DFT results

According to HSE, a neutral P-site vacancy (V_P) (8-fold site) in Rb₃KCu₂P₂ (space group Pm) (32-site supercell) has a calculated widest band gap in the vicinity of the Fermi level of 0.853 eV, a net spin magnetisation per cell of 1 Bohr magnetons and a highest spin magnetic moment among all atomic sites of 0.022 Bohr magnetons.
At the WC level, Te substituting for Sb (Te_Sb) (site 2 of 2) in La₄Sb₃Bi (space group I4/mmm) (1 in every 12 substituted) (remark: doubtful: it includes the strain energy of another functional's geometry) shows a substitutional energy of -1.14 eV.
According to GGA-PBEsol, the (010) surface of ScIn2N3 (space group Immm) (7.0 Å film) has a calculated lowest direct bandgap of 0.603 eV.
According to DFT-LDA, a slab cut parallel to the (010) plane of Co₂Ge₃ (thickness ~10 Å, Al replacing the outermost Ge atoms) has a work function Φ of 4.49 eV.
At the DFT-LDA level, Mo substituting for Nb (Mo_Nb) in Li₃NbO₄ (space group I4̄3m) (1 in every 4 substituted) shows a net spin magnetisation per cell of 1 Bohr magnetons and a highest spin magnetic moment among all atomic sites of 0.652 Bohr magnetons.
According to r²SCAN, C substituting for B in MgRh2PtB (space group P4/mmm) (1 in 8) has a substitutional energy of 1.01 eV.
At the GGA-PBEsol level, the (100) surface of Cs3AuGe4 (space group Pmmn) (17.8 Å film) shows a calculated lowest direct bandgap of 0.465 eV.
At the AM05 level, a slab cut parallel to the (0001) plane of Mn₂Bi₃ (thickness ~9 Å, Re replacing the outermost Mn atoms) (remark: doubtful: the result may owe much to the strain of another method's geometry) shows a net magnetic moment μ of 0.53 Bohr magnetons per atom.
According to r2SCAN+rVV10, PtPd₃Ni₄(100) surface (space group I4/mmm) (9.4 Å slab) (remark: doubtful: it includes the strain energy of another functional's geometry) has a specific surface energy of 2.32 J m⁻².
At the r2SCAN+D3(BJ)-ATM level, Li₂BaSrSb₂(112̄0) surface (space group P3̄m1) (9.7 Å slab) shows an ionization potential of 3.46 eV.
At the PBE0-1/3 level, Hf4Te3SeH4I4 (space group R3m) (remark: doubtful: it includes the strain energy of another functional's geometry) shows a mixing energy relative to HfTeHI and HfSeHI in the R3m structure of 0.941 meV/atom.
At the HSE level, a neutral Ta-on-Nb antisite in Ta4NbMo3 (space group Pmmm) (32-atom cell, from the pure elements) (remark: doubtful: it includes the strain energy of another functional's geometry) shows an E_form of -0.05 eV.
According to vdW-DF3-opt2, a (110) film of La8PtAu2 (about 10 Å thick (on the ordered crystal's own axes)) has a work function Φ of 3.07 eV.
According to vdW-DF3-opt2, a sheet of ZrSSe (space group P2/m) (2 layers) has an ionization potential of 6.04 eV.
According to HSEsol, Sc₄Ru₃Ga(101̄0) surface (space group R3̄m) (3.9 Å slab) has a calculated band-gap energy of 0.00 eV.
At the HSE level, ordered Sc₀.₇₅Ga₀.₂₅N (space group C2/m) shows a calculated widest band gap in the vicinity of the Fermi level of 1.642 eV and a calculated energy gap between occupied and unoccupied states of 1.642 eV.
At the r²SCAN level, a neutral Pt-site vacancy (V_Pt) (site 2 of 2) in Y₄RuPt₃ (space group P4/mmm) (32-atom host supercell, chemical potentials taken from the elemental phases) shows an E_form of 2.39 eV.
At the AM05 level, Ta₄TiWMo₁₀ (space group Cmmm) shows an average DOS within approximately ±0.4 eV of the Fermi level of 0.606 states/eV per atom.
At the r²SCAN level, Cu₂HgSiS₂Se₂ (space group Fmm2) shows a harmonic mean of the directional hole effective masses of 0.390 m_e.
At the HSE level, BaCaCu₂Si₂ (space group P3̄m1) shows an average DOS within approximately ±0.4 eV of the Fermi level of 0.415 states/eV per atom.
As measured, Pd (Fm-3m) has a work function of 4.99 eV (value at 0 K, vacuum thermionic emission). According to HSE, Pd(311) surface (5.8 Å slab) has a work function Φ of 5.04 eV.
According to rVV10, Ti₂Mo₂S₅Te₃ (space group P3m1) has an average DOS within approximately ±0.4 eV of the Fermi level of 0.512 states/eV per atom.
According to rVV10, a neutral native Mn interstitial (Mnᵢ) in Mn₂SnS₆ (space group C2/m) (27-atom host supercell, chemical potentials taken from the elemental phases) has an E_form of -0.82 eV.
At the r²SCAN level, Ti₅Se₄(101) surface (space group I4/m) (6.5 Å slab) shows an average DOS within approximately ±0.2 eV of the Fermi level of 0.950 states/eV per atom.
According to GGA-PBEsol, MgSc₂Al₉ (space group P4/mmm) has an average DOS within approximately ±0.4 eV of the Fermi level of 0.385 states/eV per atom.
At the vdW-DF-cx level, a neutral S-site vacancy (V_S) (site 6 of 8) in TaNb₂WS₈ (space group R3m) (36-atom host supercell, chemical potentials taken from the elemental phases) (remark: doubtful: it includes the strain energy of another functional's geometry) shows an E_form of 2.97 eV.
According to HSE, Cu substituting for Ni (Cu_Ni) (next to 1 La, 4 Ni, 3 Sn and 3 Y) in LaYNi₄Sn₂ (space group P6̄m2) (1 in every 16 substituted) has an average DOS within approximately ±0.4 eV of the Fermi level of 0.485 states/eV per atom.
At the GGA-PBEsol level, Mn substituting for W (Mn_W) in TaWMo₃N₅ (space group P3m1) (1 in every 4 substituted) shows a substitutional energy of -0.50 eV.
At the LDA (VWN) level, a neutral Nb-site vacancy (V_Nb) (site 1 of 2) in TaNb₂MoS₈ (space group Pmm2) (24-site supercell) shows an average DOS within approximately ±0.4 eV of the Fermi level of 0.514 states/eV per atom.
According to BEEF-vdW, Bi substituting for Hf (Bi_Hf) in HfNb₄MoN₆ (space group R3) (1 in every 4 substituted) has an average DOS within approximately ±0.4 eV of the Fermi level of 0.229 states/eV per atom.
At the GGA-PBEsol level, CuPdAu10 (space group C2/m) shows an average volume per atom of 16.3 Å3/atom.
According to HSEsol, the (010) surface of Hg2ZnS3 (space group Cmc21) (7.0 Å film) has a calculated lowest direct bandgap of 1.968 eV.